| compound | symmetry | system | method | result |
|---|---|---|---|---|
| GaAlYLaO$_{6}$ | R3 | - | SevenNet-0+D3(BJ) (machine-learned potential) | bulk modulus K 164 GPa |
| RuTaCN | P4/mmm | - | LDA | theoretical VBM–CBM gap 0.0 eV |
| Ti$_{2}$VSi$_{6}$ | Fmmm | - | PBE | cell volume per atom 14 Å3/atom |
| PtCo$_{2}$Ir | I-4m2 | biaxial ε$_{∥}$ = -1%, (100) plane | PBEsol | near-Fermi-level density of states (DOS, window half-width ≈ 0.2 eV) 1.470 states/eV per atom; mean Fermi speed 2.783 10⁵ m/s; spin polarization ratio near the Fermi energy -5.31 %; maximum site-projected spin moment 1.375 μ_B; total energy per atom referenced to zero strain 3.031 meV per atom; ⟨σ$_{∥}$⟩ (tension positive) -3.920 GPa |